{"compound": "chalcopyrite cadmium silicon arsenide", "space_group": "No. 122", "method": "DFT (r2SCAN)", "electron effective mass m* [m_e]": 0.08}
{"compound": "TiGeO₄", "space_group": "No. 141", "method": "MS2", "electron effective mass m* [m_e]": 3.12}
{"compound": "Sr₃MgSe₄", "space_group": "No. 123", "method": "DFT (PBEsol)", "electron effective mass m* [m_e]": 0.20}
{"compound": "MgZnSbN₃", "space_group": "No. 8", "system": "2/2 SL", "method": "TASK", "electron effective mass m* [m_e]": 0.20}
{"compound": "Be₄IrAl", "space_group": "No. 216", "method": "mBJ", "electron effective mass m* [m_e]": 0.22}
{"compound": "SrAsH", "space_group": "R3m", "method": "hybrid DFT (HSE06)", "electron effective mass m* [m_e]": 0.37}
{"compound": "BaGaSnH", "space_group": "No. 156", "method": "DFT (PBEsol)", "remark": "doubtful: the gap is so narrow that the bands may be inverted", "electron effective mass m* [m_e]": 0.02}
{"compound": "LaBrClI", "space_group": "No. 2", "system": "2/2 SL", "method": "SCAN+rVV10", "remark": "doubtful", "electron effective mass m* [m_e]": 3.29}
{"compound": "PbCdSTe", "space_group": "No. 160", "method": "AM05", "electron effective mass m* [m_e]": 0.15}
{"compound": "LaYZn₂As₂O₂", "space_group": "No. 99", "system": "1/1 SL", "method": "WC+SOC", "electron effective mass m* [m_e]": 0.24}
{"compound": "SiGeS₄", "space_group": "No. 164", "system": "1/1 SL", "method": "DFT (LDA)", "electron effective mass m* [m_e]": 0.40}
{"compound": "AgPN₂", "space_group": "No. 122", "method": "DFT (PBEsol)", "electron effective mass m* [m_e]": 0.46}
{"compound": "SrLi₂O₂", "space_group": "No. 141", "method": "DFT (PBEsol)", "electron effective mass m* [m_e]": 0.44}
{"compound": "zinc-blende ZnSe", "space_group": "F-43m", "method": "TM", "electron effective mass m* [m_e]": 0.11, "experimental value": "electron mass 0.16 m_e (zone-centre band edge, estimated for 0 K)"}
{"compound": "Al₂SeS", "space_group": "No. 65", "system": "1/1 SL", "method": "DFT (PBEsol)", "remark": "doubtful: the gap is so narrow that the bands may be inverted", "electron effective mass m* [m_e]": 0.38}
{"compound": "RbBrCl₂", "space_group": "No. 166", "method": "MS2", "electron effective mass m* [m_e]": 1.16}
{"compound": "Sr2MgH6", "space_group": "P-3m1", "method": "DFT (PBEsol)", "remark": "doubtful", "electron effective mass m* [m_e]": 0.40}
{"compound": "Zn₂Cd₂SSeTe₂", "space_group": "No. 81", "system": "2/2 SL", "method": "DFT (PBEsol)", "electron effective mass m* [m_e]": 0.08}
{"compound": "NaLiPbGeBr3Cl3", "space_group": "R3", "system": "1 + 1 superlattice", "method": "GAM", "electron effective mass m* [m_e]": 0.88}
{"compound": "Na2Cu2BrClI2", "space_group": "P3m1", "system": "2 + 2 superlattice", "method": "hybrid DFT (HSE06)", "electron effective mass m* [m_e]": 0.31}
{"compound": "aluminum niobate (AlNbO₄)", "space_group": "No. 227", "method": "DFT (r2SCAN)", "remark": "doubtful", "electron effective mass m* [m_e]": 2.37}
{"compound": "Zn4S2TeSe", "space_group": "P2221", "system": "2 + 2 superlattice", "method": "SCAN+rVV10", "electron effective mass m* [m_e]": 0.14}
{"compound": "Sr₂Y₂CuAgSeSTe₄", "space_group": "No. 8", "system": "2/2 SL", "method": "DFT (PBEsol)", "electron effective mass m* [m_e]": 0.51}
{"compound": "MgZnS₂", "space_group": "No. 156", "system": "1/1 SL", "method": "DFT (PBEsol)", "electron effective mass m* [m_e]": 0.20}